* rhombohedral AuScS2 (R-3m, rhombohedral): derived from AMSET without the carriers' screening of phonons (r²SCAN's bands fitted to HSE06's, with spin-orbit coupling), and from the phonons' Boltzmann equation (r²SCAN) maximum n-type thermoelectric figure of merit at 300 K using the computed κ_L 0.053
* orthorhombic SiTe (Cmc21, orthorhombic): derived from AMSET without the carriers' screening of phonons (r²SCAN's bands fitted to HSE06's, with spin-orbit coupling), and from the phonons' Boltzmann equation (r²SCAN+rVV10) maximum n-type thermoelectric figure of merit at 300 K using the computed κ_L 0.0423
* monoclinic CaGeTe2 (Pm, monoclinic): derived from AMSET without the carriers' screening of phonons (r²SCAN's bands fitted to HSE06's, with spin-orbit coupling), and from the phonons' Boltzmann equation (r²SCAN) maximum n-type thermoelectric figure of merit at 300 K using the computed κ_L 0.0565
* beta-NaFeO2-type MgSnN2: derived from AMSET without the carriers' screening of phonons (r²SCAN's bands fitted to HSE06's, with spin-orbit coupling), and from the phonons' Boltzmann equation (r²SCAN) maximum n-type thermoelectric figure of merit at 300 K using the computed κ_L 0.0027
* orthorhombic Cd2ZnSe3 (Imm2, orthorhombic): derived from AMSET without the carriers' screening of phonons (r²SCAN's bands fitted to HSE06's, with spin-orbit coupling), and from the phonons' Boltzmann equation (r²SCAN+rVV10) maximum n-type thermoelectric figure of merit at 300 K using the computed κ_L 0.0158
* rhombohedral BiSc(BO3)2 (R-3, rhombohedral): derived from AMSET without the carriers' screening of phonons (r²SCAN's bands fitted to HSE06's, with spin-orbit coupling), and from the phonons' Boltzmann equation (r²SCAN+rVV10) maximum n-type thermoelectric figure of merit at 300 K using the computed κ_L 0.0181
* tetragonal CuGaSnSe4 (I-4, tetragonal): derived from AMSET without the carriers' screening of phonons (r²SCAN's bands fitted to HSE06's, with spin-orbit coupling), and from the phonons' Boltzmann equation (r²SCAN) maximum n-type thermoelectric figure of merit at 300 K using the computed κ_L 0.0262
* tetragonal Ag2ZnSiTe4 (I-42m, tetragonal): derived from AMSET without the carriers' screening of phonons (r²SCAN's bands fitted to HSE06's, with spin-orbit coupling), and from the phonons' Boltzmann equation (r²SCAN+rVV10) maximum n-type thermoelectric figure of merit at 300 K using the computed κ_L 0.139